First-principles data

Crystal & Case & Method & B-Cl bond length [Å] & B-B distance [Å] \\
\hline
gaseous B2Cl4 & name: diboron tetrachloride & ωB97X-D3(BJ) & 1.742 & 1.688 \\